amorphous InGaZnO4 cooled from the melt at 3 K/ps, Ga atom (bonded to 4 O; 3.99 Å from the defect) at an O vacancy (charge 0; the missing O was bonded to 1 Ga and 2 Zn; nearest metals Zn at 1.5 Å, Ga at 1.7 Å, Zn at 1.9 Å, Zn at 3.2 Å and Zn at 3.5 Å) by r2SCAN (remark: such values missed their lab check; a learned potential made the glass; the sign means little, as η is near 1) => quadrupole interaction constant C_Q of the ⁷¹Ga nucleus 17.1 MHz, ηQ 0.98